Calculated properties

Ag6 Ba12 Sr1 (Im-3)
functional: r²SCAN
Ag–Ag nearest-neighbor distance: 2.84 angstrom
NN Ba–Ag separation: 3.35 angstrom
NN Ba–Sr separation: 4.46 angstrom

Al2 C2 Sr1 (P-3m1)
functional: r²SCAN
m_h* (ab plane): 0.66 m_e
hole mass parallel to the c-axis: 1.4 m_e

Cu1 K2 O6 Se2 (C2/m)
functional: r2SCAN+U
heat of formation: -1.3 eV per atom

Cl6 Na1 Sr2 Tl1 (R3)
functional: r2SCAN+rVV10
cell volume per atom: 31 Å³ per atom